Calculated properties

gamma-TiAl (space group P4/mmm, #123), (110) slab, 10.0 Å thick film | LDA (VWN) | average DOS within approximately ±0.2 eV of the Fermi level: 0.927 states/eV per atom
α-Ti (space group P63/mmc), (0001) surface, 11.6 Å film | PBEsol | average DOS within approximately ±0.2 eV of the Fermi level: 1.441 states/eV per atom
Si2CGe (space group R3m, #160), (11-20) slab, 7.1 Å thick film | PBE+D3 | average DOS within approximately ±0.2 eV of the Fermi level: 0.191 states/eV per atom
WGeSi (space group I4mm, #107), (110) slab, 13.9 Å thick film | r2SCAN | average DOS within approximately ±0.2 eV of the Fermi level: 0.517 states/eV per atom
MgMnN2 (space group I-42d), (110) surface, 4.8 Å film | RPBE (remark: doubtful) | average DOS within approximately ±0.2 eV of the Fermi level: 0.580 states/eV per atom
CuInAl, (110) surface slab, thickness ≈ 9 Å | r²SCAN+D3(BJ) (remark: doubtful) | average DOS within approximately ±0.2 eV of the Fermi level: 0.481 states/eV per atom
MgMnGe, (001) surface slab, thickness ≈ 13 Å | r2SCAN (remark: doubtful) | average DOS within approximately ±0.2 eV of the Fermi level: 0.593 states/eV per atom | spin polarisation of the electronic states near the Fermi level: 11.92 %
Cu2MnSn (space group Ama2, #40), (100) slab, 4.3 Å thick film | PBEsol (remark: not the ground state) | average DOS within approximately ±0.2 eV of the Fermi level: 0.624 states/eV per atom | spin polarisation of the electronic states near the Fermi level: -26.65 % | highest spin moment of any atom: 3.557 μ_B
TaW2 (space group Fmmm), (001) surface, 20.2 Å film | r2SCAN | average DOS within approximately ±0.2 eV of the Fermi level: 0.517 states/eV per atom
Ta3CN2 (space group Amm2, #38), (010) slab, 9.2 Å thick film | RPBE | average DOS within approximately ±0.2 eV of the Fermi level: 0.482 states/eV per atom
CoZn (space group P-6m2, #187), (11-20) slab, 3.8 Å thick film | PBEsol | average DOS within approximately ±0.2 eV of the Fermi level: 1.170 states/eV per atom | spin polarisation of the electronic states near the Fermi level: -64.37 % | highest spin moment of any atom: 1.629 μ_B
fcc Sn, (111) slab, 13.9 Å thick film | WC | average DOS within approximately ±0.2 eV of the Fermi level: 0.530 states/eV per atom
BaSn5, (11-20) surface slab, thickness ≈ 8 Å | LDA (remark: doubtful) | average DOS within approximately ±0.2 eV of the Fermi level: 0.700 states/eV per atom
epsilon-Ti2N (space group P42/mnm), (001) surface, 4.6 Å film | r2SCAN | average DOS within approximately ±0.2 eV of the Fermi level: 0.993 states/eV per atom
BaHgPb (space group C2/m), (001) surface, 6.1 Å film | PBEsol | average DOS within approximately ±0.2 eV of the Fermi level: 0.637 states/eV per atom
δ′-NbN (space group P63/mmc), (10-10) surface, 10.2 Å film | PBEsol | average DOS within approximately ±0.2 eV of the Fermi level: 0.500 states/eV per atom
ScHfCo2 (space group Fm-3m, #225), (110) slab, 6.7 Å thick film | PBE | average DOS within approximately ±0.2 eV of the Fermi level: 0.798 states/eV per atom | highest spin moment of any atom: 0.015 μ_B | spin polarisation of the electronic states near the Fermi level: -0.45 %
NiSi2 (space group Fm-3m) | PBE | average DOS within approximately ±0.2 eV of the Fermi level: 0.294 states/eV per atom | average vF: 6.612 10⁵ m/s
W4Re (space group R-3m, #166), (0001) slab, 13.6 Å thick film | PBE | average DOS within approximately ±0.2 eV of the Fermi level: 0.551 states/eV per atom
beta-Sn-type InSb, (100) slab, 5.8 Å thick film | LDA | average DOS within approximately ±0.2 eV of the Fermi level: 0.388 states/eV per atom
W2Mo (space group Fmmm, #69), (001) slab, 20.2 Å thick film | PBEsol | average DOS within approximately ±0.2 eV of the Fermi level: 0.621 states/eV per atom
L10 NiPt, (110) slab, 17.1 Å thick film | vdW-DF-cx | average DOS within approximately ±0.2 eV of the Fermi level: 1.627 states/eV per atom | spin polarisation of the electronic states near the Fermi level: -45.79 % | highest spin moment of any atom: 0.769 μ_B
HfTaS2Te2 (space group P2/m, #10), 2D sheet, 2-layer | PBE+D3(BJ) | average DOS within approximately ±0.2 eV of the Fermi level: 0.506 states/eV per atom
Ta2C (space group Fd-3m, #227), (001) slab, 8.8 Å thick film | PBE | average DOS within approximately ±0.2 eV of the Fermi level: 0.679 states/eV per atom
LuRuS2 (space group R-3m) | PBE | average DOS within approximately ±0.2 eV of the Fermi level: 0.744 states/eV per atom | average vF: 3.945 10⁵ m/s
NbPSe (space group Immm, #71), (001) slab, 6.2 Å thick film | LDA | average DOS within approximately ±0.2 eV of the Fermi level: 0.537 states/eV per atom
L21 NbRu2Al, (110) slab, 6.4 Å thick film | LDA | average DOS within approximately ±0.2 eV of the Fermi level: 0.775 states/eV per atom
MoAlB MAB phase (space group Cmcm) | PBE | average DOS within approximately ±0.2 eV of the Fermi level: 0.229 states/eV per atom
rutile VO2, (100) slab, 9.1 Å thick film | revPBE | average DOS within approximately ±0.2 eV of the Fermi level: 0.661 states/eV per atom
Li (space group Fm-3m), (110) surface, 7.6 Å film | PBE | average DOS within approximately ±0.2 eV of the Fermi level: 0.482 states/eV per atom
rhombohedral Sb, (10-11) slab, 18.0 Å thick film | PBE+D3(BJ) | average DOS within approximately ±0.2 eV of the Fermi level: 0.133 states/eV per atom
Rh (space group Fm-3m) | PBEsol | average DOS within approximately ±0.2 eV of the Fermi level: 1.267 states/eV per atom | average vF: 6.208 10⁵ m/s